We ran LAK with a full core hole on r²SCAN geometries on an O atom (neighbours Ga at 1.87 Å (which has 4 O), Zn at 2.06 Å (4 O), Ga at 2.18 Å (5 O), In at 2.23 Å (5 O)) in a-InGaZnO₄ cooled at a rate of 270 × 10¹² K/s (defect-free, quenched sample 5, 1 eV broadening, energy scale calibrated to ZnO's measured peak) (remark: not checked against measurements; a learned potential made the glass) and found that its O K-edge σ_abs at peak 1 of 2 is 1.17 Mb and its σ_abs at O K-edge peak 2 of 2 is 0.74 Mb.
We ran r²SCAN with half a core hole on an O atom (of a hydroxyl; neighbours Ga at 1.86 Å (which has 4 O), Ga at 1.90 Å (5 O); H at 0.983 Å; 0.98 Å from the defect) at interstitial H (charge +1; as a hydroxyl; nearest metals Ga at 2.4 Å, Ga at 2.6 Å, Ga at 2.6 Å, Ga at 2.8 Å and Ga at 3.4 Å) in amorphous GaZnO_x (Ga/Zn = 5/1) (1 eV broadening, energy scale calibrated to ZnO's measured peak) (remark: not checked against measurements; a learned potential made the glass; includes a lasting rearrangement of the glass) and found that its X-ray absorption cross section at the single peak of the oxygen K edge is 1.54 Mb.
When an O atom (neighbours Ga at 1.85 Å (which has 4 O), Zn at 2.04 Å (5 O), In at 2.10 Å (5 O)) in amorphous oxide with a metal composition of In:Ga:Zn = 2:3:1 (defect-free, quenched sample 2, rearranged to a lower form, 1 eV broadening, energy scale calibrated to ZnO's measured peak) is calculated with LAK with a full core hole on r²SCAN geometries (remark: not checked against measurements; a learned potential made the glass), the O K-edge σ_abs at peak 1 of 3 is 0.85 Mb, the σ_abs at O K-edge peak 2 of 3 is 0.72 Mb and the oxygen K-edge X-ray absorption cross section at peak 3 of 3 is 0.40 Mb.